DFT results

Calculations on an O atom (bonded to 1 Ga and 2 Zn; to 1 In, 1 Ga and 2 Zn without the defect; 3.16 Å from the defect) at an O vacancy (charge 0; the missing O was bonded to 1 In and 3 Zn; nearest metals Zn at 1.8 Å, In at 1.9 Å, Zn at 2.3 Å and Zn at 2.7 Å) in low-density amorphous InGaZnO4 (5.24 g/cm³) with r2SCAN (remark: not checked against measurements; a learned potential made the glass; with the core hole its sign may differ) yield an O 1s XPS binding energy shift (initial-state approximation) referenced to the mean of all O sites in the defect-free film of -0.03 eV and an initial-state ΔBE(O 1s) vs. the same atom without the defect of -0.17 eV.